{"formula": "orthorhombic barium strontium oxide BaSr3O4", "sg": "Cmmm", "case": "neutral vacant barium site, Ba-rich regime", "xc": "r2SCAN meta-GGA", "defect formation energy [eV]": 7.20}